Crystal, Symmetry, Method, Net magnetic moment [μB per atom]
Na2MnCo2, "Immm, #71", DFT-r2SCAN, 0.00
In2GeTe, I-42d, DFT-r2SCAN, 0.00